{"formula": "aqueous cleavage of the Si-O bond of Si(CH=CH2)(OH)2-OSiH3 (a cluster model of a low-k film or a silane's monolayer) by HF2⁻", "case": "3 additional explicit water molecules, 1 M etchant, associative mechanism", "xc": "LC-ωPBE-D3(BJ)/SMD//B3LYP-D4", "remark": "this method missed its lab check; the change with temperature is unreliable", "log10 of the pseudo-first-order Eyring rate constant per bond in s⁻¹ at 80 °C and 1 mol/L etchant": 2.7}
{"formula": "aqueous cleavage of the Si-C bond of SiF-CH2 at a corner of the cage Si4(CH2)6, whose other corners bear H (a cluster model of SiC) by water", "case": "model with 3 extra explicit waters, reacting associatively in pure water", "xc": "ωB97M-V/C-PCM//B3LYP-D4", "remark": "this method missed its lab check; the change with temperature is unreliable", "log₁₀(k_TST/s⁻¹) per bond (pure H₂O, 80 °C)": -18.2, "log₁₀(k_TST/s⁻¹) per bond (pure H₂O, 160 °C)": -13.8}
{"formula": "aqueous Si(OSiH3)2(OH)-OH + F⁻ reaction (Si–O cleavage, SiO2 cluster model)", "case": "3 additional explicit water molecules, 1 M etchant, associative mechanism", "xc": "DLPNO-CCSD(T)/CBS//B3LYP-D4 plus ωB97M-V/SMD solvation", "remark": "this method missed its lab check; the change with temperature is unreliable", "log10 of the pseudo-first-order Eyring rate constant per bond in s⁻¹ at 80 °C and 1 mol/L etchant": -3.1}
{"formula": "rupture of the silicon–carbon bond of the low-k organosilicate model compound SiF3-CH3 by the F⁻ anion in an aqueous medium", "case": "2 additional explicit water molecules, 1 M etchant, associative mechanism", "xc": "PBE0-D3(BJ)/SMD//B3LYP-D4", "remark": "this method missed its lab check; the change with temperature is unreliable", "log10 of the pseudo-first-order Eyring rate constant per bond in s⁻¹ at 80 °C and 1 mol/L etchant": -6.0}
{"formula": "Ge-Ge bond cleavage by aqueous HF in the Ge(SiH3)2(OH)-GeH3 cluster model of SiGe", "case": "with 3 extra water molecules treated explicitly, 1 mol L⁻¹ etchant, direct pathway involving no adduct", "xc": "ωB97M-V/C-PCM//B3LYP-D4", "remark": "this method missed its lab check; the change with temperature is unreliable; ωB97M-V's barriers for Ge and SiGe are far above those from measured etch rates", "log10 of the pseudo-first-order Eyring rate constant per bond in s⁻¹ at 80 °C and 1 mol/L etchant": -9.9}
{"formula": "reaction of NH3 with In(OH)2(H2O)–OIn(OH)2(H2O) (model compound for In2O3) that cleaves the In–O linkage in aqueous solution", "case": "3 additional explicit waters, etchant concentration 1 mol/L, via initial coordination of the entering group to the metal", "xc": "ωB97M-V/C-PCM//B3LYP-D4", "remark": "this method missed its lab check; the change with temperature is unreliable; the metal has fewer neighbors than in many solids, so may react far more easily than its film; the metal may hold too few waters; ωB97M-V's barriers on metals are below measured ones; forms with a further bridge, which can be much lower, were left out", "log10 of the pseudo-first-order Eyring rate constant per bond in s⁻¹ at 80 °C and 1 mol/L etchant": 5.6}
{"formula": "the aqueous cleavage of the In-P bond of InCl2(H2O)-PH2 (a cluster model of InP) by HCl", "case": "3 further explicit waters, etchant at 1 mol/L, its parts already together, a path on which the metal first binds the new group", "xc": "PBE0-D3(BJ)/SMD//B3LYP-D4", "remark": "this method missed its lab check; the change with temperature is unreliable; the metal has fewer neighbors than in many solids, so may react far more easily than its film; the metal may hold too few waters; ωB97M-V's barriers on metals are below measured ones", "per-bond log10 TST rate (rate in s⁻¹) for 1 M preassociated etchant at T = 80 °C": 6.6}
{"formula": "aqueous oxidation of the Ge-Ge bond of GeH3-GeH3 (a cluster model of germanium) by peracetic acid", "case": "extra explicit H2O: 3, etchant: 1 mol/L, mechanism: one-step oxidation", "xc": "ωB97M-V/C-PCM//B3LYP-D4", "remark": "this method missed its lab check; the change with temperature is unreliable; B3LYP-D4 and ωB97M-V disagree, so the saddle may be misplaced; probably too high, as this functional overestimates saddles with a long O-O bond; ωB97M-V's barriers for Ge and SiGe are far above those from measured etch rates", "log10 of the pseudo-first-order Eyring rate constant per bond in s⁻¹ at 80 °C and 1 mol/L etchant": -12.5}
{"formula": "aqueous cleavage of the Sn-O bond of Sn(CH3)(OH)2-OSn(OH)2CH3 (a cluster model of a tin-oxo resist) by HF2⁻ with NH4⁺", "case": "3 extra explicit H2O, [preassociated etchant] = 1 M, via initial coordination of the entering group to the metal", "xc": "r2SCAN-D4/SMD//B3LYP-D4", "remark": "this method missed its lab check; the change with temperature is unreliable; the metal has fewer neighbors than in many solids, so may react far more easily than its film; the metal may hold too few waters; ωB97M-V's barriers on metals are below measured ones; forms with a further bridge, which can be much lower, were left out", "per-bond log10 TST rate (rate in s⁻¹) for 1 M preassociated etchant at T = 80 °C": 6.7}
{"formula": "Si-N hydrolysis step in acidic wet etching of SiBN (modeled by the Si(NH2)3-NHBH2 cluster) with aqueous H3O⁺", "case": "3 additional explicit water molecules, 1 M etchant, associative mechanism", "xc": "DLPNO-CCSD(T)/CBS//B3LYP-D4 plus ωB97M-V/SMD solvation", "remark": "this method missed its lab check; the change with temperature is unreliable; probably overstates the barrier, as another protonated group would leave first; ωB97M-V's Si-N barriers are far below those from measured etch rates", "log10 of the pseudo-first-order Eyring rate constant per bond in s⁻¹ at 80 °C and 1 mol/L etchant": -6.4, "log10 of the pseudo-first-order Eyring rate constant per bond in s⁻¹ at 160 °C and 1 mol/L etchant": -2.9}
{"formula": "the aqueous cleavage of the Si-N bond of Si(OH)3-NH2 (a cluster model of silicon nitride) by F⁻", "case": "4 further explicit waters, etchant at 1 mol/L, associative path", "xc": "PBE0-D3(BJ)/SMD//B3LYP-D4", "remark": "this method missed its lab check; the change with temperature is unreliable; ωB97M-V's Si-N barriers are far below those from measured etch rates", "log10 of the pseudo-first-order Eyring rate constant per bond in s⁻¹ at 80 °C and 1 mol/L etchant": 4.7}
{"formula": "aqueous oxidation of the Si-H bond of Si(OSiH3)2(SiH3)-H (a cluster model of silicon's native oxide) by peracetic acid", "case": "multistep oxidation in 1 M etchant with 3 extra explicit solvent waters", "xc": "LC-ωPBE-D3(BJ)/SMD//B3LYP-D4", "remark": "this method missed its lab check; the change with temperature is unreliable", "log10 of the pseudo-first-order Eyring rate constant per bond in s⁻¹ at 80 °C and 1 mol/L etchant": -5.9}
{"formula": "aqueous cleavage of the Ge-O bond of Ge(GeH3)3-OH (a cluster model of germanium) by HF2⁻", "case": "3 additional explicit water molecules, 1 M etchant, associative mechanism", "xc": "r2SCAN-D4/SMD//B3LYP-D4", "remark": "this method missed its lab check; the change with temperature is unreliable", "log10 of the pseudo-first-order Eyring rate constant per bond in s⁻¹ at 80 °C and 1 mol/L etchant": 4.5}
{"formula": "wet-etch step in which aqueous HF2⁻ breaks the Si-Ge bond of the SiGe cluster model Si(GeH3)2(OH)-GeH3", "case": "3 additional explicit water molecules, 1 M etchant, associative mechanism", "xc": "PBE0-D3(BJ)/SMD//B3LYP-D4", "remark": "this method missed its lab check; the change with temperature is unreliable; ωB97M-V's barriers for Ge and SiGe are far above those from measured etch rates", "log10 of the pseudo-first-order Eyring rate constant per bond in s⁻¹ at 80 °C and 1 mol/L etchant": 1.4}
{"formula": "aqueous cleavage of the Si-O bond of Si(OH)2-O in the ring Si(OH)2O(SiH2O)4 (a cluster model of SiO2) by acid hydrolysis with H3O⁺", "case": "3 additional explicit water molecules, 1 M etchant, associative mechanism", "xc": "PBE0-D3(BJ)/SMD//B3LYP-D4", "remark": "this method missed its lab check; the change with temperature is unreliable; probably too high, as the hydronium must stay beside the bond", "log10 of the pseudo-first-order Eyring rate constant per bond in s⁻¹ at 80 °C and 1 mol/L etchant": -1.7, "log10 of the pseudo-first-order Eyring rate constant per bond in s⁻¹ at 160 °C and 1 mol/L etchant": -1.0}
{"formula": "Si-Si scission by OH⁻(aq) (Si model cluster: SiH(SiH3)2-SiH3)", "case": "3 additional explicit water molecules, 1 M etchant, associative mechanism", "xc": "LC-ωPBE-D3(BJ)/SMD//B3LYP-D4", "remark": "this method missed its lab check; the change with temperature is unreliable", "log10 of the pseudo-first-order Eyring rate constant per bond in s⁻¹ at 80 °C and 1 mol/L etchant": -1.1}
{"formula": "aqueous oxidation of the Si-Si bond of SiH-Si across the dimer of a nine-atom cage cut from Si(100) and capped with H (a cluster model of silicon) by H2O2", "case": "multistep oxidation in 1 M etchant with 3 extra explicit solvent waters", "xc": "ωB97M-V/C-PCM//B3LYP-D4", "remark": "this method missed its lab check; the change with temperature is unreliable", "log10 of the pseudo-first-order Eyring rate constant per bond in s⁻¹ at 80 °C and 1 mol/L etchant": -7.5}
{"formula": "aqueous cleavage of the Si-O bond of Si(OH)-O at a corner of the cube Si8O12, whose other corners bear H (a cluster model of SiO2) by H3PO4", "case": "3 additional explicit water molecules, 1 M etchant, associative mechanism", "xc": "r2SCAN-D4/SMD//B3LYP-D4", "remark": "this method missed its lab check; the change with temperature is unreliable", "log10 of the pseudo-first-order Eyring rate constant per bond in s⁻¹ at 80 °C and 1 mol/L etchant": 0.1, "log10 of the pseudo-first-order Eyring rate constant per bond in s⁻¹ at 160 °C and 1 mol/L etchant": 0.4}
{"formula": "silicon nitride wet-etch step in which water, aided by H2SO4, cleaves the Si-N bond of the model cluster Si(NHSiH3)3-NH2 in aqueous solution", "case": "1 M pre-complexed etchant, +3 explicit H2O, associative route", "xc": "ωB97M-V/C-PCM//B3LYP-D4", "remark": "this method missed its lab check; the change with temperature is unreliable; ωB97M-V's Si-N barriers are far below those from measured etch rates", "per-bond log10 TST rate (rate in s⁻¹) for 1 M preassociated etchant at T = 80 °C": 6.5, "per-bond log10 TST rate (rate in s⁻¹) for 1 M preassociated etchant at T = 160 °C": 7.5}
{"formula": "aqueous cleavage of the Si-O bond of Si(OPO(OH)2)(OSiH3)2-OSiH3 (a cluster model of SiO2) by HF", "case": "3 additional explicit water molecules, 1 M etchant, associative mechanism", "xc": "r2SCAN-D4/SMD//B3LYP-D4", "remark": "this method missed its lab check; the change with temperature is unreliable", "log10 of the pseudo-first-order Eyring rate constant per bond in s⁻¹ at 80 °C and 1 mol/L etchant": 8.0}
{"formula": "splitting of the silicon–nitrogen bond of Si(NH2)2-NH in the Si(NH2)2NH(SiH2NH)3 ring, a molecular model of silicon nitride, on reaction with HF in water", "case": "3 additional explicit water molecules, 1 M etchant, associative mechanism", "xc": "LC-ωPBE-D3(BJ)/SMD//B3LYP-D4", "remark": "this method missed its lab check; the change with temperature is unreliable; probably overstates the barrier, as another protonated group would leave first; ωB97M-V's Si-N barriers are far below those from measured etch rates", "log10 of the pseudo-first-order Eyring rate constant per bond in s⁻¹ at 80 °C and 1 mol/L etchant": 4.0}
{"formula": "the aqueous cleavage of the Si-O bond of SiF3-OSiH3 (a cluster model of SiO2) by HF", "case": "3 further explicit waters, etchant at 1 mol/L, associative path", "xc": "DLPNO-CCSD(T)/CBS//B3LYP-D4 plus ωB97M-V/SMD solvation", "remark": "this method missed its lab check; the change with temperature is unreliable", "log10 of the pseudo-first-order Eyring rate constant per bond in s⁻¹ at 80 °C and 1 mol/L etchant": 4.8}
{"formula": "the aqueous cleavage of the Al-Sb bond of Al(OH)2(H2O)-SbH2 (a cluster model of AlSb) by OH⁻", "case": "3 further explicit waters, etchant at 1 mol/L, hydrolysis", "xc": "LC-ωPBE-D3(BJ)/SMD//B3LYP-D4", "remark": "this method missed its lab check; the change with temperature is unreliable; the metal has fewer neighbors than in many solids, so may react far more easily than its film; the metal may hold too few waters; ωB97M-V's barriers on metals are below measured ones", "log10 of the pseudo-first-order Eyring rate constant per bond in s⁻¹ at 80 °C and 1 mol/L etchant": 11.3}
{"formula": "the aqueous cleavage of the Si-O bond of SiH(SiH3)2-OH (a cluster model of silicon) by HF with H3O⁺", "case": "3 further explicit waters, etchant at 1 mol/L, its parts already together, associative path", "xc": "DLPNO-CCSD(T)/CBS//B3LYP-D4 plus ωB97M-V/SMD solvation", "remark": "this method missed its lab check; the change with temperature is unreliable", "per-bond log10 TST rate (rate in s⁻¹) for 1 M preassociated etchant at T = 80 °C": 3.5}